Li2CdGeSe2Te2 (space group Fmm2); PET-OMat-S+D3(BJ) (machine-learned potential) (remark: without LO-TO splitting); highest zone-center phonon frequency: 413 cm⁻¹
IrCa₂O₃ (space group Immm); r2SCAN (remark: without LO-TO splitting); highest zone-center phonon frequency: 838 cm⁻¹
LaScCu2 (space group P4/mmm), on the lattice of LaScZn2; HSE06 (remark: without LO-TO splitting); highest zone-center phonon frequency: 164 cm⁻¹
Pt₂Sc₃ (space group P3̄m1); PET-MAD-S 1.6 (machine-learned potential) (remark: without LO-TO splitting); highest zone-center phonon frequency: 244 cm⁻¹